Calculated properties

With HSE06 ΔSCF on r2SCAN+rVV10 geometries, we obtain for a C atom (in a molecule with no bond to the surface; bonded to H and 2 C) of intact adsorbed hexafluoroacetylacetone (enol) on amorphous SiO2 with 4.1 Si-CH3 per nm² (coverage 0.69 per nm²) (remark: not checked against measurements; one small patch, and a learned potential made the glass; at best metastable, as a reacted form is lower) a C 1s binding energy shift vs. C bound to H and 2 C in gaseous hexafluoroacetylacetone of -1.30 eV.
With rev-vdW-DF2, we obtain for the reaction Mo(CH3NCH2)* → Mo* + CH3NCH2* on Si-terminated hexagonal MoSi2(10-11) (remark: this method puts whole depositions too far uphill) a reaction energy E_rxn, non-interacting separate adsorbates of 0.15 eV.
With PBEsol, we obtain for a CuInP2S6-type monolayer of CuInP2S6 (at +2% biaxial strain, relaxed from a polar start, dipole pointing up) (remark: the same calculation in r2SCAN+rVV10 missed its lab check) a height of the mobile cation above the layer's middle of 1.360 Å.
With LDA, we obtain for Be-doped tetragonal (P42/nmc) HfO₂ with Be on 6.25% of cation sites and compensating vacancies on 3.12% of O sites (fully relaxed, single Hf₃₀Be₂O₆₂ SQS) (remark: the same calculation in r2SCAN+rVV10 missed its lab check; the tetragonal cell is distorted, and is tetragonal only on average) an average clamped static dielectric constant of 29.2, a lowest principal low-frequency permittivity at constant strain, electronic plus ionic of 21.2, an intermediate principal clamped static permittivity ε^S of 28.7 and a greatest principal value of the static relative permittivity tensor at zero strain change of 37.7.